Computed values

Task: estimate the DD-RSH-CAM result for Ag_Y in orthorhombic yttrium trifluoride (Pnma) (remark: this charge state isn't settled).
Answer: Ag–F nearest-neighbour bond length for charge -1 2.12 Å, magnitude of the Ag displacement from its lattice site for defect charge -1 0.48 Å, Ag–F nearest-neighbour bond length for charge -2 2.44 Å, magnitude of the Ag displacement from its lattice site for defect charge -2 0.09 Å, Ag–F nearest-neighbour bond length for charge -4 2.42 Å and magnitude of the Ag displacement from its lattice site for defect charge -4 0.90 Å